| Crystal | Case | Functional | Remark | Result |
|---|---|---|---|---|
| amorphous Al2O3 surface at a coverage of 7.2 F atoms per nm² | surface Al atom (bonded to 2 F and O, and to F of the adsorbate; level with the adsorbate-free surface's top heavy atom) beside reacted CF2 (split into CF (on Al and O) and F (on Al)), coverage = 0.90/nm2 | HSE06 ΔSCF on r²SCAN+rVV10 geometries | its lab check passed, but had no case like this; one small patch, and a learned potential made the glass; the surface is metastable, as it has a lower form; its calibration, in a metal, may not carry over; other products may be lower | binding energy E_b of the aluminum 2p3/2 level with respect to the vacuum level of the surface without adsorbates (calibrated to one measured line) 81.33 eV |
| bare AlN(10-10) | surface Al atom (bonded to 3 N, and to Cl of the adsorbate; level with the adsorbate-free surface's top heavy atom) beside reacted SiHCl3 (split into Cl2HSi (on Al and N) and Cl (on Al)), coverage 1.08 per nm² | r²SCAN ΔSCF on r²SCAN+rVV10 geometries | its lab check passed, but had no case like this; its calibration, in a metal, may not carry over; other products may be lower | binding energy E_b of the aluminum 2p3/2 level with respect to the vacuum level of the surface without adsorbates (calibrated to one measured line) 78.77 eV |
| Si(100)-(2×1), with one F on each dimer atom | Al atom (bonded to 3 Cl, and to F of the surface) of intact adsorbed AlCl3, coverage 0.85 per nm² | PBEsol ΔSCF on r²SCAN+rVV10 geometries | its lab check passed, but had no case like this; its calibration, in a metal, may not carry over; at best metastable, as a reacted form is lower | binding energy E_b of the aluminum 2p3/2 level with respect to the vacuum level of the surface without adsorbates (calibrated to one measured line) 81.08 eV |
| bare, unpassivated (110) NiAl | surface Al atom (bonded to 6 Ni and 2 Al, and to N of the adsorbate; 0.2 Å above the adsorbate-free surface's top heavy atom) beside intact adsorbed EtNH2, coverage = 1.08/nm2 | r²SCAN ΔSCF on r²SCAN+rVV10 geometries | its lab check passed, but had no case like this; its calibration, in a metal, may not carry over | Al 2p3/2 core-level binding energy relative to E_F (calibrated against one experimental peak) 72.74 eV |
| Co(0001) (clean surface) | Al atom (bonded to 4 Co of the surface) of the adsorbed product of the step AlMe* → Al* + Me* (earlier: AlMe3 monomer dissociates at its bond to Me, then the fragment gives Me to the face), coverage = 1.19/nm2 | r²SCAN ΔSCF on r²SCAN+rVV10 geometries | its lab check passed, but had no case like this; its calibration, in a metal, may not carry over; the product may have lower forms | Al 2p3/2 core-level binding energy relative to E_F (calibrated against one experimental peak) 72.13 eV |
| amorphous Si2N2O with 1.7 NH2, 3.4 OH and 3.4 NH per nm² | Al atom (bonded to 3 Cl, and to O of the surface) of intact adsorbed AlCl3, coverage 0.85 per nm² | HSE06 ΔSCF on r²SCAN+rVV10 geometries | its lab check passed, but had no case like this; one small patch, and a learned potential made the glass; the surface is metastable, as it has a lower form; its calibration, in a metal, may not carry over; a bond of the surface opens | binding energy E_b of the aluminum 2p3/2 level with respect to the vacuum level of the surface without adsorbates (calibrated to one measured line) 78.97 eV |
| chlorine-passivated Si0.5Ge0.5(100)-2×1 surface (one Cl on each dimer atom) | Al atom (in C4H10Al; bonded to 2 C, and to Cl of the surface) of reacted AlEt3 (split into C4H10AlCl (with Cl from the slab, with no bond to the surface) and C2H5 (on Si)), coverage = 0.82/nm2 | PBEsol ΔSCF on r²SCAN+rVV10 geometries | its lab check passed, but had no case like this; one random arrangement of the alloy; its calibration, in a metal, may not carry over; other products may be lower | binding energy E_b of the aluminum 2p3/2 level with respect to the vacuum level of the surface without adsorbates (calibrated to one measured line) 78.38 eV |
| pristine (10-10)-oriented slab of wurtzite-phase ZnO | Al atom (in CH3Al; bonded to C, and to 3 O of the surface) of the adsorbed product of the step AlMe2* → AlMe* + Me* (earlier: AlMe3 monomer dissociates at its bond to Me), coverage = 0.75/nm2 | HSE06 ΔSCF on r²SCAN+rVV10 geometries | its lab check passed, but had no case like this; its calibration, in a metal, may not carry over; the product may have lower forms | binding energy E_b of the aluminum 2p3/2 level with respect to the vacuum level of the surface without adsorbates (calibrated to one measured line) 78.30 eV |
| bare, unpassivated (110) RuAl | surface Al atom (bonded to 6 Ru and 4 Al, and to 2 C of the adsorbate; 0.2 Å below the adsorbate-free surface's top heavy atom) beside intact adsorbed (benzene)(1,3-cyclohexadiene)ruthenium, coverage = 1.00/nm2 | RPBE ΔSCF on r²SCAN+rVV10 geometries | its lab check passed, but had no case like this; partly dissociated, with a bond stretched by over 18%; its calibration, in a metal, may not carry over; at best metastable, as a reacted form is lower | Al 2p3/2 core-level binding energy relative to E_F (calibrated against one experimental peak) 72.11 eV |
| NH2/NH-terminated β-Si3N4(10-10) with 4.5 NH2 nm⁻² and 4.5 NH nm⁻² | Al atom (bonded to 2 C and Cl, and to N of the surface) of intact adsorbed AlMe2Cl, coverage = 0.76/nm2 | PBEsol ΔSCF on r²SCAN+rVV10 geometries | its lab check passed, but had no case like this; its calibration, in a metal, may not carry over | binding energy E_b of the aluminum 2p3/2 level with respect to the vacuum level of the surface without adsorbates (calibrated to one measured line) 77.50 eV |
| Al(111) (clean surface) | surface Al atom (bonded to 7 Al, and to 2 O of the adsorbate; 0.2 Å above the adsorbate-free surface's top heavy atom) beside reacted RuO4 (split into O3Ru (on Al) and O (on Al)), coverage = 0.91/nm2 | RPBE ΔSCF on r²SCAN+rVV10 geometries | its lab check passed, but had no case like this; other products may be lower | Al 2p3/2 core-level binding energy relative to E_F (calibrated against one experimental peak) 73.48 eV; aluminum 2p3/2 core-electron binding energy shift (ΔCEBE) from the same level in the substrate 0.84 eV |
| 4H-SiC(0001) surface with one OH bonded to each topmost Si atom | Al atom (bonded to 3 C, and to O of the surface) of intact adsorbed AlMe3, coverage = 1.02/nm2 | PBEsol ΔSCF on r²SCAN+rVV10 geometries | its lab check passed, but had no case like this; an idealized termination; its calibration, in a metal, may not carry over | binding energy E_b of the aluminum 2p3/2 level with respect to the vacuum level of the surface without adsorbates (calibrated to one measured line) 77.11 eV |
| bare, unpassivated (100) TiN | Al atom (in CH3Al; bonded to C, and to N of the surface) of the adsorbed product of the step AlMe2* → AlMe* + Me* (earlier: AlMe3 monomer dissociates at its bond to Me), coverage = 0.86/nm2 | RPBE ΔSCF on r²SCAN+rVV10 geometries | its lab check passed, but had no case like this; the program warned about the relaxation's electronic state; its calibration, in a metal, may not carry over; the product may have lower forms | Al 2p3/2 core-level binding energy relative to E_F (calibrated against one experimental peak) 72.36 eV |
| (2×2) phase of fcc-site O on Ir(111) at 1/4 ML coverage | Al atom (bonded to 3 H and N) of intact adsorbed AlH3(NMe3), coverage = 0.98/nm2 | PBEsol ΔSCF on r²SCAN+rVV10 geometries | its lab check passed, but had no case like this; its calibration, in a metal, may not carry over; at best metastable, as a reacted form is lower | Al 2p3/2 core-level binding energy relative to E_F (calibrated against one experimental peak) 71.91 eV |
| HfO2 (amorphous, 6.7 surface OH per nm²) | Al atom (bonded to H and 2 C, and to O of the surface) of intact adsorbed AlHMe2, coverage = 0.84/nm2 | PBEsol ΔSCF on r²SCAN+rVV10 geometries | its lab check passed, but had no case like this; one small patch, and a learned potential made the glass; its calibration, in a metal, may not carry over | binding energy E_b of the aluminum 2p3/2 level with respect to the vacuum level of the surface without adsorbates (calibrated to one measured line) 76.92 eV |